Simulation summary

compound, system, functional, remark, result
amorphous indium gallium oxide with an atomic In:Ga ratio of 3:1, "O atom (bonded to 3 In; to 4 In without the defect; 2.67 Å from the defect) at interstitial H (charge -1; as a hydroxyl; nearest metals In at 2.3 Å, In at 2.4 Å, In at 2.7 Å, In at 2.9 Å and In at 2.9 Å)", r2SCAN meta-GGA, "such values missed their lab check; a learned potential made the glass; metals trap two of the electrons, and in HSE06 such forms are almost never as stable as charge +1", oxygen-17 quadrupolar coupling C_Q 3.63 MHz; EFG asymmetry parameter η 0.71
amorphous indium gallium oxide with an atomic In:Ga ratio of 2:1, "O atom (bonded to 4 In; 3.77 Å from the defect) (the lower in coupling of 2 such) at an O vacancy with one H 4.3 Å away (charge -1; as H on metal; the missing O was bonded to 2 In and 1 Ga; the metals nearest to the vacant site are In at 1.8 Å, In at 2.0 Å, In at 2.2 Å, In at 2.3 Å and In at 3.8 Å)", HSE06 on r²SCAN geometries, "such values missed their lab check; a learned potential made the glass; it may ionize in a larger cell; metals trap two of the electrons, and in HSE06 such forms are almost never as stable as charge +1", oxygen-17 quadrupolar coupling C_Q -2.31 MHz
amorphous indium gallium oxide with an atomic In:Ga ratio of 1:5, "O atom (bonded to 1 In and 2 Ga; 2.91 Å from the defect) (the lower in coupling of 2 such) at an O vacancy (charge +2; the missing O was bonded to 1 In and 2 Ga; nearest metals In at 1.9 Å, Ga at 2.0 Å, Ga at 2.6 Å, Ga at 2.7 Å and In at 3.3 Å)", r2SCAN meta-GGA, "such values missed their lab check; a learned potential made the glass; includes a lasting rearrangement of the glass; the sign means little, as η is near 1", oxygen-17 quadrupolar coupling C_Q 3.90 MHz; EFG asymmetry parameter η 0.99
amorphous gallium zinc oxide with an atomic Ga:Zn ratio of 1:2, "O atom (neighbours Zn at 1.95 Å (which has 4 O), Zn at 1.98 Å (4 O), Zn at 2.01 Å (4 O), Zn at 2.02 Å (3 O); 3.26 Å from the defect) at an O vacancy (charge 0; the missing O was bonded to 4 Zn; nearest metals Zn at 1.5 Å, Zn at 1.6 Å, Zn at 1.9 Å, Zn at 2.2 Å and Zn at 3.1 Å)", HSE06 on r²SCAN geometries, such values missed their lab check; a learned potential made the glass, oxygen-17 quadrupolar coupling C_Q 3.67 MHz; EFG asymmetry parameter η 0.81